Simulation summary

## Ba3Ta6Si4O26 (No. 189)
DFT-HSE06 results
calculated Eg (direct): 4.65 eV

## Cu3PSe2S2 (No. 31)
DFT-HSE06 results
calculated Eg (direct): 1.61 eV

## Sr3Sn2O7 (No. 139)
DFT-HSE06 results
calculated Eg (direct): 4.39 eV

## TlCu3Se2 (C2/m)
DFT-HSE06 results
calculated Eg (direct): 0.93 eV